formula, space group, system, theory, "near-Fermi-level density of states (DOS, window half-width ≈ 0.4 eV) [states/eV per atom]"
Sr2CaTcO6, I4/m, -, MS1, 0.534
Bi2Ti6As, P31m, "neutral vacant Bi site (Va_Bi), 27-atom supercell", v2-sregTM, 0.984
SnBeLi2, F-43m, -, PBEsol+D3(BJ), 0.060
VHf3C4, Pm-3m, "Zr-on-Hf substitution (Zr_Hf), substitution level 1/12", DFT-HSE06, 0.244
Ti6SnGePt, P-6, -, optB86b-vdW, 1.077
AlB2-type NbB2, -, -, DFT-PBEsol, 0.338
Ga3Cu4PtY2, P-4m2, -, DFT-HSE06, 0.418
CdTa4C2P, Amm2, -, optPBE-vdW, 0.314
Al5Ni3PtTi, P1, "neutral vacant Ni site (Va_Ni) (next to 8 Al and 4 Ni), 30-atom supercell", BEEF-vdW, 0.496
BiSnAg, R-3m, "neutral Ag antisite on the Sn site (Ag_Sn), 24-atom supercell", optB88-vdW, 0.262
PtSe2, -, "Cl-on-Se substitution (Cl_Se) in a sheet, x_Cl = 7.14%", DFT-PBEsol, 0.381
ZnIr2Y3Mg3, P31m, "neutral vacant Y site (Va_Y), 27-atom supercell", optB88-vdW, 0.625